{"compound": "ScIrCuSi2", "space_group": "I-4m2", "method": "r2SCAN", "number of 3p electrons per silicon atom in filled states": 3.1, "occupied Si 3p band center relative to the Fermi level [eV]": -4.31}
{"compound": "CdS (cadmium(II) sulfide)", "space_group": "I4/m", "method": "r2SCAN+rVV10", "number of 4d electrons per cadmium atom in filled states": 10, "centroid of the occupied Cd 4d PDOS (E_VBM = 0) [eV]": -7.61, "number of 3p electrons per sulfur atom in filled states": 5.2, "centroid of the occupied S 3p PDOS (E_VBM = 0) [eV]": -1.91}
{"compound": "YbCo2", "space_group": "Fd-3m", "method": "r2SCAN", "number of 5d electrons per ytterbium atom in filled states": 2.3, "occupied Yb 5d band center relative to the Fermi level [eV]": -2.73, "number of 4f electrons per ytterbium atom in filled states": 13.6, "occupied Yb 4f band center relative to the Fermi level [eV]": -0.60, "number of 3d electrons per cobalt atom in filled states": 7.7, "occupied Co 3d band center relative to the Fermi level [eV]": -2.53}
{"compound": "Pd₂RuTe₆", "space_group": "Pnnm", "method": "r2SCAN+rVV10", "number of 4d electrons per palladium atom in filled states": 9.2, "occupied Pd 4d band center relative to the Fermi level [eV]": -3.65, "number of 4d electrons per ruthenium atom in filled states": 7.5, "occupied Ru 4d band center relative to the Fermi level [eV]": -2.31, "number of 5s electrons per tellurium atom in filled states": 1.8, "occupied Te 5s band center relative to the Fermi level [eV]": -11.72}
{"compound": "Gd₂Bi₂O₇", "space_group": "Fd3̄m", "method": "r2SCAN", "number of 6p electrons per bismuth atom in filled states": 1.2, "occupied Bi 6p band center relative to the Fermi level [eV]": -5.30, "number of 2p electrons per oxygen atom in filled states": 4.9, "occupied O 2p band center relative to the Fermi level [eV]": -3.65}
{"compound": "RbRuCl₆", "space_group": "R3̄m", "method": "r2SCAN+rVV10", "number of 4p electrons per rubidium atom in filled states": 6.0, "centroid of the occupied Rb 4p PDOS (E_VBM = 0) [eV]": -8.95, "number of 4d electrons per ruthenium atom in filled states": 6.0, "centroid of the occupied Ru 4d PDOS (E_VBM = 0) [eV]": -3.92, "number of 3p electrons per chlorine atom in filled states": 5.3, "centroid of the occupied Cl 3p PDOS (E_VBM = 0) [eV]": -1.92}
{"compound": "Pu₂H₃Cl", "space_group": "P3̄m1", "method": "r2SCAN", "number of 6d electrons per plutonium atom in filled states": 1.7, "occupied Pu 6d band center relative to the Fermi level [eV]": -4.81, "number of 5f electrons per plutonium atom in filled states": 5.7, "occupied Pu 5f band center relative to the Fermi level [eV]": -0.86, "number of 1s electrons per hydrogen atom in filled states": 1.0, "occupied H 1s band center relative to the Fermi level [eV]": -5.26}
{"compound": "KHfS₃", "space_group": "C2/c", "method": "r2SCAN+rVV10", "number of 3p electrons per potassium atom in filled states": 6.0, "centroid of the occupied K 3p PDOS (E_VBM = 0) [eV]": -13.05, "number of 5d electrons per hafnium atom in filled states": 2.6, "number of 3p electrons per sulfur atom in filled states": 4.7, "centroid of the occupied S 3p PDOS (E_VBM = 0) [eV]": -2.25}
{"compound": "EuNpP₂", "space_group": "R3̄m", "method": "r2SCAN", "number of 5d electrons per europium atom in filled states": 1.6, "number of 4f electrons per europium atom in filled states": 6.7, "occupied Eu 4f band center relative to the Fermi level [eV]": -0.26, "number of 6d electrons per neptunium atom in filled states": 2.3, "number of 5f electrons per neptunium atom in filled states": 4.0, "occupied Np 5f band center relative to the Fermi level [eV]": -0.69}
{"compound": "BaCa₁₂", "space_group": "I4/mmm", "method": "r2SCAN", "number of 5p electrons per barium atom in filled states": 6.0, "occupied Ba 5p band center relative to the Fermi level [eV]": -14.82}
{"compound": "Zr₅VSb₂", "space_group": "I4/mcm", "method": "r2SCAN", "number of 5p electrons per antimony atom in filled states": 3.7, "occupied Sb 5p band center relative to the Fermi level [eV]": -3.57}
{"compound": "Ba₃Ag₉Zn₂", "space_group": "Immm", "method": "r2SCAN", "number of 5p electrons per barium atom in filled states": 6.0, "occupied Ba 5p band center relative to the Fermi level [eV]": -14.19, "number of 4d electrons per silver atom in filled states": 9.9, "occupied Ag 4d band center relative to the Fermi level [eV]": -4.95, "number of 3d electrons per zinc atom in filled states": 10, "occupied Zn 3d band center relative to the Fermi level [eV]": -7.64}
{"compound": "Pd₆Au₂Sb", "space_group": "C2/m", "method": "r2SCAN", "number of 4d electrons per palladium atom in filled states": 9.4, "occupied Pd 4d band center relative to the Fermi level [eV]": -2.51, "number of 5d electrons per gold atom in filled states": 9.7, "occupied Au 5d band center relative to the Fermi level [eV]": -4.34, "number of 5s electrons per antimony atom in filled states": 1.6, "occupied Sb 5s band center relative to the Fermi level [eV]": -10.08}
{"compound": "Sc₆RhIn₅", "space_group": "Cmmm", "method": "r2SCAN", "number of 5p electrons per indium atom in filled states": 2.5, "occupied In 5p band center relative to the Fermi level [eV]": -2.82}
{"compound": "tetragonal sodium cobalt diphosphate", "method": "r2SCAN+U", "number of 3d electrons per cobalt atom in filled states": 7.2, "centroid of the occupied Co 3d PDOS (E_VBM = 0) [eV]": -2.40, "number of 3p electrons per phosphorus atom in filled states": 1.1, "centroid of the occupied P 3p PDOS (E_VBM = 0) [eV]": -6.01, "number of 2p electrons per oxygen atom in filled states": 5.1, "centroid of the occupied O 2p PDOS (E_VBM = 0) [eV]": -3.73}
{"compound": "BaCa₂PbI₈", "space_group": "P2/m", "method": "r2SCAN+rVV10", "number of 5p electrons per barium atom in filled states": 6.0, "centroid of the occupied Ba 5p PDOS (E_VBM = 0) [eV]": -12.28, "number of 6s electrons per lead atom in filled states": 2.0, "centroid of the occupied Pb 6s PDOS (E_VBM = 0) [eV]": -6.83, "number of 6p electrons per lead atom in filled states": 1.5, "number of 5p electrons per iodine atom in filled states": 5.6}
{"compound": "Sc4In5Al2", "space_group": "P2/m", "method": "r2SCAN", "number of 3p electrons per aluminum atom in filled states": 2.3, "occupied Al 3p band center relative to the Fermi level [eV]": -2.91}
{"compound": "Ta3Nb8Pt2", "space_group": "P-1", "method": "r2SCAN", "number of 5d electrons per tantalum atom in filled states": 3.9, "occupied Ta 5d band center relative to the Fermi level [eV]": -2.02, "number of 4d electrons per niobium atom in filled states": 4.3, "occupied Nb 4d band center relative to the Fermi level [eV]": -1.98, "number of 5d electrons per platinum atom in filled states": 8.7, "occupied Pt 5d band center relative to the Fermi level [eV]": -4.26}
{"compound": "PdAu₃In₂", "space_group": "C2/m", "method": "r2SCAN", "number of 4d electrons per palladium atom in filled states": 9.4, "occupied Pd 4d band center relative to the Fermi level [eV]": -3.23, "number of 5d electrons per gold atom in filled states": 9.7, "occupied Au 5d band center relative to the Fermi level [eV]": -4.50, "number of 5s electrons per indium atom in filled states": 1.2, "occupied In 5s band center relative to the Fermi level [eV]": -5.98}
{"compound": "CsHgCdF₆", "space_group": "C2/m", "method": "r2SCAN", "number of 2p electrons per fluorine atom in filled states": 5.7, "centroid of the occupied F 2p PDOS (E_VBM = 0) [eV]": -2.27}
{"compound": "Ta₄ZnSi", "space_group": "I422", "method": "r2SCAN", "number of 5d electrons per tantalum atom in filled states": 4.1, "occupied Ta 5d band center relative to the Fermi level [eV]": -2.26, "number of 3d electrons per zinc atom in filled states": 9.9, "occupied Zn 3d band center relative to the Fermi level [eV]": -7.83, "number of 3p electrons per silicon atom in filled states": 3.1, "occupied Si 3p band center relative to the Fermi level [eV]": -4.16}
{"compound": "TiMoZn₄", "space_group": "F4̄3m", "method": "r2SCAN", "number of 3d electrons per titanium atom in filled states": 3.2, "occupied Ti 3d band center relative to the Fermi level [eV]": -1.05, "number of 4d electrons per molybdenum atom in filled states": 5.9, "occupied Mo 4d band center relative to the Fermi level [eV]": -1.34, "number of 3d electrons per zinc atom in filled states": 9.9, "occupied Zn 3d band center relative to the Fermi level [eV]": -7.43}
{"compound": "Y₃Rh₉Zn₃Si₂", "space_group": "P6̄2m", "method": "r2SCAN", "number of 4d electrons per yttrium atom in filled states": 2.1, "occupied Y 4d band center relative to the Fermi level [eV]": -2.77, "number of 4d electrons per rhodium atom in filled states": 8.5, "occupied Rh 4d band center relative to the Fermi level [eV]": -2.45, "number of 3d electrons per zinc atom in filled states": 10, "occupied Zn 3d band center relative to the Fermi level [eV]": -6.94}
{"compound": "Au₂AgIn", "space_group": "I4/mmm", "method": "r2SCAN", "number of 5p electrons per indium atom in filled states": 2.5, "occupied In 5p band center relative to the Fermi level [eV]": -3.89}
{"compound": "Ti₅Nb₂Pd", "space_group": "I4/mmm", "method": "r2SCAN", "number of 3d electrons per titanium atom in filled states": 2.9, "occupied Ti 3d band center relative to the Fermi level [eV]": -1.24, "number of 4d electrons per niobium atom in filled states": 4.6, "occupied Nb 4d band center relative to the Fermi level [eV]": -1.46, "number of 4d electrons per palladium atom in filled states": 9.1, "occupied Pd 4d band center relative to the Fermi level [eV]": -3.85}
{"compound": "Sr₂Pt₃AuBi₄", "space_group": "P4̄m2", "method": "r2SCAN+rVV10", "number of 5d electrons per platinum atom in filled states": 9.2, "occupied Pt 5d band center relative to the Fermi level [eV]": -3.14, "number of 5d electrons per gold atom in filled states": 9.7, "occupied Au 5d band center relative to the Fermi level [eV]": -4.83, "number of 6s electrons per bismuth atom in filled states": 1.8, "occupied Bi 6s band center relative to the Fermi level [eV]": -11.28}
{"compound": "Ba₂Au₆GeSb", "space_group": "C2/m", "method": "r2SCAN", "number of 5p electrons per barium atom in filled states": 6.0, "occupied Ba 5p band center relative to the Fermi level [eV]": -13.96, "number of 5d electrons per gold atom in filled states": 9.7, "occupied Au 5d band center relative to the Fermi level [eV]": -4.59, "number of 4s electrons per germanium atom in filled states": 1.7, "occupied Ge 4s band center relative to the Fermi level [eV]": -8.74}
{"compound": "C12H16CoN6O2S2", "space_group": "P-1", "method": "r2SCAN+rVV10", "number of 2p electrons per nitrogen atom in filled states": 3.5, "centroid of the occupied N 2p PDOS (E_VBM = 0) [eV]": -4.87, "number of 1s electrons per hydrogen atom in filled states": 0.6, "centroid of the occupied H 1s PDOS (E_VBM = 0) [eV]": -6.72, "number of 3p electrons per sulfur atom in filled states": 4.3, "centroid of the occupied S 3p PDOS (E_VBM = 0) [eV]": -2.44}
{"compound": "Cu₂MnTiS₄", "space_group": "I4̄2m", "method": "r2SCAN", "number of 3p electrons per sulfur atom in filled states": 4.9, "centroid of the occupied S 3p PDOS (E_VBM = 0) [eV]": -3.66}
{"compound": "MgV₄GaC₂", "space_group": "P6̄m2", "method": "r2SCAN", "number of 3d electrons per vanadium atom in filled states": 3.9, "occupied V 3d band center relative to the Fermi level [eV]": -2.40, "number of 4s electrons per gallium atom in filled states": 1.2, "occupied Ga 4s band center relative to the Fermi level [eV]": -6.55, "number of 4p electrons per gallium atom in filled states": 2.3, "occupied Ga 4p band center relative to the Fermi level [eV]": -3.44}
{"compound": "K₃LaBi₂Te₆", "space_group": "C2/m", "method": "r2SCAN+rVV10", "number of 3p electrons per potassium atom in filled states": 6.0, "centroid of the occupied K 3p PDOS (E_VBM = 0) [eV]": -13.41, "number of 5d electrons per lanthanum atom in filled states": 1.8, "number of 4f electrons per lanthanum atom in filled states": 0.2, "centroid of the occupied La 4f PDOS (E_VBM = 0) [eV]": -0.51, "number of 6s electrons per bismuth atom in filled states": 2.0}
{"compound": "LaRhPtIn", "space_group": "P6̄m2", "method": "r2SCAN", "number of 5d electrons per platinum atom in filled states": 9.0, "occupied Pt 5d band center relative to the Fermi level [eV]": -3.09, "number of 5s electrons per indium atom in filled states": 1.2, "occupied In 5s band center relative to the Fermi level [eV]": -6.13, "number of 5p electrons per indium atom in filled states": 2.0, "occupied In 5p band center relative to the Fermi level [eV]": -3.06}